First-principles data

With r2SCAN, we obtain for the Sc_Hf–F_O complex in ordered Hf0.5Zr0.5O2 (Pc) (ordered alloy, ground-state structure in each charge state) (remark: not checked against measurements) a lowest of the three principal elastic dipole components, charge -2, Fermi level pinned to the VBM (positive = lattice dilation) of -0.7 eV, an intermediate principal double-force moment of the defect (elastic dipole, positive = expansive), charge -2, Fermi level at the top of the valence band of 12.5 eV and a maximum eigenvalue of the elastic dipole tensor Pij for q = -2 and EF = E_VBM (positive = expansive) of 14.6 eV.
Calculations on the Cu_i–Ge_Si complex in alpha-quartz silica (P3_221) (most stable geometry for each charge state) with DD-r²SCAN (remark: the supercell may bias an open shell's anisotropy; not checked against measurements) yield a lowest of the three principal elastic dipole components, charge +2, Fermi level pinned to the VBM (positive = lattice dilation) of -2.4 eV, an intermediate principal double-force moment of the defect (elastic dipole, positive = expansive), charge +2, Fermi level at the top of the valence band of -0.6 eV and a maximum eigenvalue of the elastic dipole tensor Pij for q = +2 and EF = E_VBM (positive = expansive) of 4.6 eV.
Calculations on the Vac_Al–Sc_Al complex in wurtzite aluminum nitride (P6_3mc) (most stable geometry for each charge state) with HSE06 (remark: not checked against measurements) yield a lowest of the three principal elastic dipole components, charge -3, Fermi level pinned to the VBM (positive = lattice dilation) of -14.1 eV, an intermediate principal double-force moment of the defect (elastic dipole, positive = expansive), charge -3, Fermi level at the top of the valence band of 33.4 eV and a maximum eigenvalue of the elastic dipole tensor Pij for q = -3 and EF = E_VBM (positive = expansive) of 35.8 eV.
With DD-r²SCAN, we obtain for the Vac_O–Lu_Hf complex in monoclinic hafnia (P2_1/c) (most stable geometry for each charge state) (remark: not checked against measurements) a lowest of the three principal elastic dipole components, charge +1, Fermi level pinned to the VBM (positive = lattice dilation) of 2.3 eV, an intermediate principal double-force moment of the defect (elastic dipole, positive = expansive), charge +1, Fermi level at the top of the valence band of 5.7 eV and a maximum eigenvalue of the elastic dipole tensor Pij for q = +1 and EF = E_VBM (positive = expansive) of 6.8 eV.
With HSE06, we obtain for the Vac_Ga–Sn_Ga complex in wurtzite gallium nitride (most stable geometry for each charge state) (remark: not checked against measurements) a lowest of the three principal elastic dipole components, charge -2, Fermi level pinned to the VBM (positive = lattice dilation) of 9.3 eV, an intermediate principal double-force moment of the defect (elastic dipole, positive = expansive), charge -2, Fermi level at the top of the valence band of 11.4 eV and a maximum eigenvalue of the elastic dipole tensor Pij for q = -2 and EF = E_VBM (positive = expansive) of 12.5 eV.
Calculations on the Ti_Hf–La_Hf complex in hafnon (hafnium silicate) (most stable geometry for each charge state) with HSEsol (remark: the supercell may bias an open shell's anisotropy; not checked against measurements) yield a lowest of the three principal elastic dipole components, charge +1, Fermi level pinned to the VBM (positive = lattice dilation) of 14.1 eV, an intermediate principal double-force moment of the defect (elastic dipole, positive = expansive), charge +1, Fermi level at the top of the valence band of 15.9 eV and a maximum eigenvalue of the elastic dipole tensor Pij for q = +1 and EF = E_VBM (positive = expansive) of 26.1 eV.
With HSE06, we obtain for the Ga_P defect in cubic indium phosphide (F-43m) (most stable geometry for each charge state) (remark: the spin is unsure) a minimum principal component of the elastic dipole tensor for q = 0 (positive = expansive) of 2.5 eV, a middle principal value of the elastic dipole tensor Pij at q = 0 (positive = expands the crystal) of 3.4 eV and a largest principal value of the elastic dipole tensor in charge state 0 (positive for lattice expansion) of 7.9 eV.
With r2SCAN, we obtain for Hf on Al's site next to interstitial H in α-Al2O3 (R-3c) (in its lowest form at each charge) (remark: the pair may not be bound; not checked against measurements) a lowest of the three principal elastic dipole components, charge +2, Fermi level pinned to the VBM (positive = lattice dilation) of 13.7 eV, an intermediate principal double-force moment of the defect (elastic dipole, positive = expansive), charge +2, Fermi level at the top of the valence band of 20.9 eV and a maximum eigenvalue of the elastic dipole tensor Pij for q = +2 and EF = E_VBM (positive = expansive) of 42.9 eV.
Calculations on the N_C–Al_Si complex in 4H-silicon carbide (most stable geometry for each charge state) with r2SCAN (remark: not checked against measurements) yield a minimum principal component of the elastic dipole tensor for q = 0 (positive = expansive) of -0.3 eV, a middle principal value of the elastic dipole tensor Pij at q = 0 (positive = expands the crystal) of 0.8 eV and a largest principal value of the elastic dipole tensor in charge state 0 (positive for lattice expansion) of 1.5 eV.
With r2SCAN, we obtain for the N_As–Cu_Ga complex in zinc-blende gallium arsenide (most stable geometry for each charge state) a lowest of the three principal elastic dipole components, charge -2, Fermi level pinned to the VBM (positive = lattice dilation) of -15.8 eV, an intermediate principal double-force moment of the defect (elastic dipole, positive = expansive), charge -2, Fermi level at the top of the valence band of -15.8 eV and a maximum eigenvalue of the elastic dipole tensor Pij for q = -2 and EF = E_VBM (positive = expansive) of -13.7 eV.
Calculations on the S_O–Fe_Ga complex in β-gallium(III) oxide (most stable geometry for each charge state) with r2SCAN (remark: the supercell may bias an open shell's anisotropy; not checked against measurements) yield a lowest of the three principal elastic dipole components, charge -1, Fermi level pinned to the VBM (positive = lattice dilation) of 14.2 eV, an intermediate principal double-force moment of the defect (elastic dipole, positive = expansive), charge -1, Fermi level at the top of the valence band of 17.7 eV and a maximum eigenvalue of the elastic dipole tensor Pij for q = -1 and EF = E_VBM (positive = expansive) of 22.2 eV.
With r2SCAN, we obtain for Se on Si's site next to interstitial O in diamond cubic Si (Fd-3m) (in its lowest form at each charge) a minimum principal component of the elastic dipole tensor for q = 0 (positive = expansive) of 5.2 eV, a middle principal value of the elastic dipole tensor Pij at q = 0 (positive = expands the crystal) of 6.4 eV and a largest principal value of the elastic dipole tensor in charge state 0 (positive for lattice expansion) of 15.5 eV.
With HSE06, we obtain for the Zr_Y–Ge_Y complex in cubic yttria (Ia-3) (most stable geometry for each charge state) (remark: not checked against measurements) a minimum principal component of the elastic dipole tensor for q = 0 (positive = expansive) of -7.3 eV, a middle principal value of the elastic dipole tensor Pij at q = 0 (positive = expands the crystal) of -1.1 eV and a largest principal value of the elastic dipole tensor in charge state 0 (positive for lattice expansion) of -0.1 eV.
With HSE06, we obtain for the Fe_i defect in anatase titanium dioxide (in the most stable geometry along its diffusion pathway) (remark: the supercell may bias an open shell's anisotropy; not checked against measurements) a lowest of the three principal elastic dipole components, charge +3, Fermi level pinned to the VBM (positive = lattice dilation) of 12.2 eV, an intermediate principal double-force moment of the defect (elastic dipole, positive = expansive), charge +3, Fermi level at the top of the valence band of 17.5 eV and a maximum eigenvalue of the elastic dipole tensor Pij for q = +3 and EF = E_VBM (positive = expansive) of 22.0 eV.
Calculations on C on B's site next to Si on B's site in BN (F-43m) (in its lowest form at each charge) with DD-r²SCAN (remark: the pair may not be bound; not checked against measurements) yield a lowest of the three principal elastic dipole components, charge +2, Fermi level pinned to the VBM (positive = lattice dilation) of 14.1 eV, an intermediate principal double-force moment of the defect (elastic dipole, positive = expansive), charge +2, Fermi level at the top of the valence band of 15.1 eV and a maximum eigenvalue of the elastic dipole tensor Pij for q = +2 and EF = E_VBM (positive = expansive) of 15.8 eV.
With r2SCAN, we obtain for N on Ge's site next to Sb on Ge's site in diamond-cubic Ge (Fd-3m) (in its lowest form at each charge) a minimum principal component of the elastic dipole tensor for q = 0 (positive = expansive) of -10.7 eV, a middle principal value of the elastic dipole tensor Pij at q = 0 (positive = expands the crystal) of -10.7 eV and a largest principal value of the elastic dipole tensor in charge state 0 (positive for lattice expansion) of 7.9 eV.
With DD-r²SCAN, we obtain for the Ti_Zr–N_O complex in m-zirconium dioxide (most stable geometry for each charge state) (remark: not checked against measurements) a lowest of the three principal elastic dipole components, charge +3, Fermi level pinned to the VBM (positive = lattice dilation) of -8.8 eV, an intermediate principal double-force moment of the defect (elastic dipole, positive = expansive), charge +3, Fermi level at the top of the valence band of -0.2 eV and a maximum eigenvalue of the elastic dipole tensor Pij for q = +3 and EF = E_VBM (positive = expansive) of 6.2 eV.
With PBEsol, we obtain for the Fe_i defect in α-quartz germania (P3_121) (in the most stable geometry along its diffusion pathway) (remark: the supercell may bias an open shell's anisotropy; not checked against measurements) a lowest of the three principal elastic dipole components, charge +3, Fermi level pinned to the VBM (positive = lattice dilation) of -3.6 eV, an intermediate principal double-force moment of the defect (elastic dipole, positive = expansive), charge +3, Fermi level at the top of the valence band of -0.2 eV and a maximum eigenvalue of the elastic dipole tensor Pij for q = +3 and EF = E_VBM (positive = expansive) of 2.2 eV.
With DD-r²SCAN, we obtain for the H_i–Si_B complex in zinc-blende boron arsenide (most stable geometry for each charge state) (remark: not checked against measurements) a minimum principal component of the elastic dipole tensor for q = 0 (positive = expansive) of 8.7 eV, a middle principal value of the elastic dipole tensor Pij at q = 0 (positive = expands the crystal) of 17.4 eV and a largest principal value of the elastic dipole tensor in charge state 0 (positive for lattice expansion) of 17.4 eV.